compound  symmetry  case  expt.  functional  calculated E_gap [eV]
cubic STO  Pm-3m, cubic  -  band gap = 3.2 eV (298 K)  GW (G0W0 from r²SCAN)  3.48
NaCu2VS4  P-42m  on the lattice of NaCu2VSe4  -  DFT-HSE06  1.95